PBE0-D3(BJ)//ωB97X-D3(BJ) gives the gas-phase ligand exchange Rh(acac)(cod) + Al(CH3)3 → Rh(CH3)(cod) + Al(acac)(CH3)2 (acac: acetylacetonate, cod: 1,5-cyclooctadiene) (remark: not checked against measurements; one step's saddle wasn't found in DFT) a ΔHTS (298 K, singlet, step 2 of 2, vs. separated reactants) of -79.6 kJ/mol. PBE0-D3(BJ)//ωB97X-D3(BJ) gives the gas-phase reaction Al(CH3CH(CH3)O)(CH3)2 + Si(OH)3(Si(OH)3) → Al(Si(OH)3)(CH3)2 + Si(OH)3(OCH(CH3)2) (second reactant: a molecular model of an oxygen vacancy, which is an Si-Si bond; surface modeled: silica) (remark: not checked against measurements; another of the model's groups binds in the highest saddle, which may lie too low) a ΔHTS (298 K, singlet, step 2 of 2, vs. separated reactants) of -27.6 kJ/mol. ωB97M-V//ωB97X-D3(BJ) gives the gas-phase ligand exchange TiCpCl3 + Al(CH3)3 → Ti(CH3)CpCl2 + Al(CH3)2Cl (remark: not checked against measurements) a ΔHTS (298 K, singlet, step 2 of 2, vs. separated reactants) of -4.9 kJ/mol. PW6B95-D3(BJ)//ωB97X-D3(BJ) gives the gas-phase oxidative addition RhCp + CH4 → RhH(CH3)Cp (remark: the same calculation in ωB97M-V missed its lab check on activation energies; DFT didn't confirm the whole path; part of the path wasn't followed, so the barrier may be higher) a TS enthalpy at 298 K vs. separated reactants (triplet path, step 2 of 2) of 32.0 kJ/mol. ωB97M-V//ωB97X-D3(BJ) predicts that the gas-phase ligand exchange Rh(cod)Cp + AlCl3 → Rh(cod)Cl + AlCpCl2 (cod: 1,5-cyclooctadiene) (remark: not checked against measurements) has a ΔHTS (298 K, singlet, step 1 of 2, vs. separated reactants) of -13.0 kJ/mol. PW6B95-D3(BJ)//ωB97X-D3(BJ) predicts that the ligand-exchange pathway from RhCl(CO)2 + SiH(CH3)3 to RhH(CO)2 + SiCl(CH3)3 in the gas phase (remark: not checked against measurements) has a ΔHTS (298 K, singlet, step 1 of 2, vs. separated reactants) of -89.7 kJ/mol. PW6B95-D3(BJ)//ωB97X-D3(BJ) predicts that the gas-phase addition Ta((CH3)3CN)(N(CH3)2)3 + BH3 → TaH(BH2NC(CH3)3)(N(CH3)2)3 (remark: not checked against measurements; part of the path wasn't followed, so the barrier may be higher) has a ΔHTS (298 K, singlet, step 2 of 2, vs. separated reactants) of -104.8 kJ/mol. r2SCAN-D4//ωB97X-D3(BJ) predicts that the ligand-exchange pathway from Rh(CH2CHCH2)3 + AlH(CH3)2 to RhH(CH2CHCH2)2 + Al(CH2CHCH2)(CH3)2 in the gas phase (remark: not checked against measurements) has a ΔHTS (298 K, singlet, step 1 of 2, vs. separated reactants) of 2.2 kJ/mol.